Simulation summary

CdWN2 [P63/mmc] was studied in Boltzmann equation in r²SCAN, where its Wigner coherence term as a fraction of the total lattice thermal conductivity at 300 K (r2SCAN, Boltzmann transport) equals 0.27 % and its average frequency-normalised phonon linewidth at 300 K (Boltzmann transport, r2SCAN) equals 0.57 %. ZrSe2 [P-3m1] was studied in Boltzmann equation in r²SCAN+rVV10, where its Wigner coherence term as a fraction of the total lattice thermal conductivity at 300 K (r2SCAN, Boltzmann transport) equals 1.00 %, its ratio of maximum to minimum directional lattice thermal conductivity at 300 K from the Boltzmann transport equation with the r2SCAN functional equals 4.97, its r2SCAN BTE phonon thermal conductivity κ_ph in the direction of poorest heat conduction at 300 K equals 2.21 W/m·K, its average frequency-normalised phonon linewidth at 300 K (Boltzmann transport, r2SCAN) equals 1.80 % and its average κ_L at 300 K (BTE, r2SCAN) equals 8.06 W/m·K. InGa2Sb3 [Cc] was studied in Boltzmann equation in r²SCAN+rVV10, where its Wigner coherence term as a fraction of the total lattice thermal conductivity at 300 K (r2SCAN, Boltzmann transport) equals 0.86 %, its ratio of maximum to minimum directional lattice thermal conductivity at 300 K from the Boltzmann transport equation with the r2SCAN functional equals 1.13, its r2SCAN BTE phonon thermal conductivity κ_ph in the direction of poorest heat conduction at 300 K equals 12.56 W/m·K, its average frequency-normalised phonon linewidth at 300 K (Boltzmann transport, r2SCAN) equals 0.65 % and its average κ_L at 300 K (BTE, r2SCAN) equals 13.33 W/m·K. chalcopyrite AgInTe2 was studied in Boltzmann equation in r²SCAN+rVV10, where its Wigner coherence term as a fraction of the total lattice thermal conductivity at 300 K (r2SCAN, Boltzmann transport) equals 5.81 %, its ratio of maximum to minimum directional lattice thermal conductivity at 300 K from the Boltzmann transport equation with the r2SCAN functional equals 1.09, its r2SCAN BTE phonon thermal conductivity κ_ph in the direction of poorest heat conduction at 300 K equals 1.54 W/m·K, its average frequency-normalised phonon linewidth at 300 K (Boltzmann transport, r2SCAN) equals 4.98 % and its average κ_L at 300 K (BTE, r2SCAN) equals 1.58 W/m·K. Experiment gives it a thermal conductivity of 0.8 W/(m K) (chalcopyrite, polycrystal, total thermal conductivity).